Calculated properties

the aqueous equilibrium [Ce(C2H4NO2)(H2O)7]²⁺ ⇌ [Ce(C2H4NO2)(OH)(H2O)5]⁺ + H2O + H⁺, ligand, in any protonation state: glycinate
functional: PBE0-D3(BJ)/SMD//B3LYP-D4 with 12 explicit outer waters
remark: the same calculation in ωB97M-V/SMD missed its lab check; the method's mean absolute error on like measurements is 2.2 log units
pKa value at 25 °C: 6.2

the aqueous equilibrium [TeO(C2O4)(OH)3]⁻ + H2O ⇌ [TeO(C2O4)(OH)4]²⁻ + H⁺, ligand, in any protonation state: oxalate
functional: r²SCAN-D4/SMD//B3LYP-D4 with no outer waters and a literature proton hydration energy
remark: the same calculation in ωB97M-V/SMD missed its lab check; the method's mean absolute error on like measurements is 4.0 log units
pKa value at 25 °C: 8.6

the aqueous equilibrium [Hg(CH3N5)(OH)(H2O)2]⁺ ⇌ [Hg(CH2N5)(OH)(H2O)] + H2O + H⁺, ligand, in any protonation state: 5-aminotetrazolate
functional: LC-ωPBE-D3(BJ)/SMD//B3LYP-D4 with no outer waters and a literature proton hydration energy
remark: the same calculation in ωB97M-V/SMD missed its lab check; the method's mean absolute error on like measurements is 4.1 log units
pKa value at 25 °C: 2.1

solution-phase equilibrium [Co(C2O4)(H2O)4]⁺ ⇄ [Co(C2O4)(OH)(H2O)3] + H⁺ (solvent: water), ligand, in any protonation state: oxalate
functional: PBE0-D3(BJ)/SMD//B3LYP-D4 with no outer waters and a literature proton hydration energy
remark: the same calculation in ωB97M-V/SMD missed its lab check; the method's mean absolute error on like measurements is 4.1 log units
pKa value at 25 °C: 0.8

aqueous-phase conversion of [Cr(C6H6O7)(H2O)4]⁺ to [Cr(C6H5O7)(H2O)3] with release of H2O and H⁺, ligand, in any protonation state: citrate
functional: r²SCAN-D4/SMD//B3LYP-D4 with 12 explicit outer waters
remark: the same calculation in ωB97M-V/SMD missed its lab check; the method's mean absolute error on like measurements is 2.6 log units
pKa value at 25 °C: -1.4

loss of H⁺ from the neutral complex [B(H2PO4)(OH)2] to give [B(HPO4)(OH)2]⁻ in water, ligand, in any protonation state: phosphate
functional: ωB97M-V/C-PCM//B3LYP-D4 with no outer waters and a literature proton hydration energy
remark: the same calculation in ωB97M-V/SMD missed its lab check
pKa value at 25 °C: -1.1

aqueous equilibrium [MoO2(HPO4)(OH)(H2O)2]⁻ ⇌ [MoO3(HPO4)]²⁻ + 2 H2O + H⁺, ligand, in any protonation state: phosphate
functional: ωB97M-V/SMD//B3LYP-D4 with 12 explicit outer waters
remark: this method missed its lab check; the method's mean absolute error on like measurements is 1.6 log units
pKa value at 25 °C: 3.2
standard Gibbs free energy of reaction at 25 °C: 18.4 kJ mol⁻¹

aqueous dissociation ([Hg(NH2OH)(H2O)5]^2+ = [Hg(NH2OH)(OH)(H2O)2]^+ + 2 H2O + H^+), ligand, in any protonation state: hydroxylamine
functional: ωB97M-V/C-PCM//B3LYP-D4 with no outer waters and a literature proton hydration energy
remark: the same calculation in ωB97M-V/SMD missed its lab check
pKa value at 25 °C: -3.1

the aqueous equilibrium [Ag(C2H7NO)(H2O)]⁺ ⇌ [Ag(C2H7NO)(OH)] + H⁺, ligand, in any protonation state: ethanolamine
functional: ωB97M-V/SMD//B3LYP-D4 with 12 explicit outer waters
remark: this method missed its lab check; the method's mean absolute error on like measurements is 1.6 log units
pKa value at 25 °C: 11.8
standard Gibbs free energy of reaction at 25 °C: 67.6 kJ mol⁻¹

aqueous deprotonation step [Au(C2O4)(H2O)]⁻ → [Au(C2O4)(OH)]²⁻ + H⁺, ligand, in any protonation state: oxalate
functional: ωB97M-V/C-PCM//B3LYP-D4 with no outer waters and a literature proton hydration energy
remark: the same calculation in ωB97M-V/SMD missed its lab check
pKa value at 25 °C: 4.8

reaction [Ce(C10H12N2O8)(H2O)2]⁻(aq) ⇌ [Ce(C10H12N2O8)(OH)]²⁻(aq) + H2O + H⁺(aq), ligand, in any protonation state: ethylenediaminetetraacetate
functional: ωB97M-V/C-PCM//B3LYP-D4 with no outer waters and a literature proton hydration energy
remark: the same calculation in ωB97M-V/SMD missed its lab check
pKa value at 25 °C: 12.5

the aqueous equilibrium [Ce(C4H5O6)(H2O)6]²⁺ ⇌ [Ce(C4H4O6)(H2O)6]⁺ + H⁺, ligand, in any protonation state: L-tartrate
functional: ωB97M-V/C-PCM//B3LYP-D4 with no outer waters and a literature proton hydration energy
remark: the same calculation in ωB97M-V/SMD missed its lab check
pKa value at 25 °C: -5.7

[Hf(HPO4)(H2O)6]²⁺ = [Hf(HPO4)(OH)(H2O)4]⁺ + H2O + H⁺ (aqueous), ligand, in any protonation state: phosphate
functional: LC-ωPBE-D3(BJ)/SMD//B3LYP-D4 with no outer waters and a literature proton hydration energy
remark: the same calculation in ωB97M-V/SMD missed its lab check; the method's mean absolute error on like measurements is 4.1 log units
pKa value at 25 °C: -3.4

solution-phase equilibrium [Mn(H3SiO4)(H2O)5]⁺ ⇄ [Mn(H3SiO4)(OH)(H2O)4] + H⁺ (solvent: water), ligand, in any protonation state: silicate
functional: r²SCAN-D4/SMD//B3LYP-D4 with 12 explicit outer waters
remark: the same calculation in ωB97M-V/SMD missed its lab check; the method's mean absolute error on like measurements is 2.6 log units
pKa value at 25 °C: 7.1

solution-phase equilibrium [Mn(C2H4NO2)(H2O)4]⁺ ⇄ [Mn(C2H4NO2)(OH)(H2O)3] + H⁺ (solvent: water), ligand, in any protonation state: glycinate
functional: ωB97M-V/SMD//B3LYP-D4 with 12 explicit outer waters
remark: this method missed its lab check; the method's mean absolute error on like measurements is 1.6 log units
pKa value at 25 °C: 9.6
standard Gibbs free energy of reaction at 25 °C: 54.6 kJ mol⁻¹

loss of H⁺ from the neutral complex [Sn(H3SiO4)(OH)3(H2O)2] to give [Sn(H3SiO4)(OH)4(H2O)]⁻ in water, ligand, in any protonation state: silicate
functional: ωB97M-V/SMD//B3LYP-D4 with no outer waters and a literature proton hydration energy
remark: this method missed its lab check; the method's mean absolute error on like measurements is 4.1 log units
pKa value at 25 °C: 2.2
standard Gibbs free energy of reaction at 25 °C: 12.7 kJ mol⁻¹

solution-phase equilibrium [Fe(CH2N5)(H2O)5]⁺ ⇄ [Fe(CH2N5)(OH)(H2O)4] + H⁺ (solvent: water), ligand, in any protonation state: 5-aminotetrazolate
functional: PBE0-D3(BJ)/SMD//B3LYP-D4 with no outer waters and a literature proton hydration energy
remark: the same calculation in ωB97M-V/SMD missed its lab check; the method's mean absolute error on like measurements is 4.1 log units
pKa value at 25 °C: 11.3

dissociation of [Ti(NH3)(H2O)5]³⁺ into [Ti(NH3)(OH)(H2O)4]²⁺ and H⁺ in water
functional: PBE0-D3(BJ)/SMD//B3LYP-D4 with 12 explicit outer waters
remark: the same calculation in ωB97M-V/SMD missed its lab check; the method's mean absolute error on like measurements is 2.2 log units
pKa value at 25 °C: -0.8

the aqueous equilibrium [Au(CH3N5)(OH)(H2O)2]²⁺ ⇌ [Au(CH3N5)(OH)2(H2O)]⁺ + H⁺, ligand, in any protonation state: 5-aminotetrazolate
functional: ωB97M-V/SMD//B3LYP-D4 with 12 explicit outer waters plus a DLPNO-CCSD(T) correction found without them
remark: the same calculation in ωB97M-V/SMD missed its lab check; the method's mean absolute error on like measurements is 1.9 log units
pKa value at 25 °C: -1.9

loss of H⁺ from the neutral complex [Ca(C6H4O2)(H2O)6] to give [Ca(C6H4O2)(OH)(H2O)5]⁻ in water, ligand, in any protonation state: catecholate
functional: PBE0-D3(BJ)/SMD//B3LYP-D4 with no outer waters and a literature proton hydration energy
remark: the same calculation in ωB97M-V/SMD missed its lab check; the method's mean absolute error on like measurements is 4.1 log units
pKa value at 25 °C: 18.2

loss of H⁺ from the neutral complex [Pb(C3H2O4)(H2O)3] to give [Pb(C3H2O4)(OH)(H2O)2]⁻ in water, ligand, in any protonation state: malonate
functional: ωB97M-V/C-PCM//B3LYP-D4 with no outer waters and a literature proton hydration energy
remark: the same calculation in ωB97M-V/SMD missed its lab check
pKa value at 25 °C: 7.2

loss of H⁺ and 2 H2O from [Ba(C4H5O6)(H2O)8]⁺ in water to give [Ba(C4H4O6)(H2O)6], ligand, in any protonation state: L-tartrate
functional: ωB97M-V/SMD//B3LYP-D4 with no outer waters and a literature proton hydration energy
remark: this method missed its lab check; the method's mean absolute error on like measurements is 4.1 log units
pKa value at 25 °C: 0.9
standard Gibbs free energy of reaction at 25 °C: 5.4 kJ mol⁻¹

equilibrium [Ta(C4H3O6)(OH)3]⁻(aq) + H2O ⇌ [Ta(C4H3O6)(OH)4]²⁻(aq) + H⁺(aq), ligand, in any protonation state: L-tartrate
functional: ωB97M-V/SMD//B3LYP-D4 with no outer waters and a literature proton hydration energy
remark: this method missed its lab check; the method's mean absolute error on like measurements is 4.1 log units
pKa value at 25 °C: 8.1
standard Gibbs free energy of reaction at 25 °C: 46.4 kJ mol⁻¹

acid ionization of [HfF(OH)3(H2O)3] to [HfF(OH)4(H2O)]⁻ and H⁺ with loss of H2O in aqueous solution
functional: r²SCAN-D4/SMD//B3LYP-D4 with 12 explicit outer waters
remark: the same calculation in ωB97M-V/SMD missed its lab check; the method's mean absolute error on like measurements is 2.6 log units
pKa value at 25 °C: 5.7